With r2SCAN, we obtain for C occupying one Si site near the interface between (11̄00)-oriented 4H-SiC and its SiO₂ overlayer (1.1 Å into the 4H-SiC from interface 1, at a site bonded to 3 C + 1 O) (remark: one site in one model; shallow levels aren't counted) a stable charge across the gap of 4H-SiC of 0.00 e.

With r2SCAN, we obtain for a Si dangling bond with three C neighbors and an added F atom near the 4H-SiC(0001)/Al₂O₃ interface (0.9 Å into the 4H-SiC from interface 1, the Si face, (0001), of 4H-SiC against Al2O3) (remark: one site in one model; shallow levels aren't counted; a lower structure may be missing) a stable charge across the gap of 4H-SiC of 0.00 e.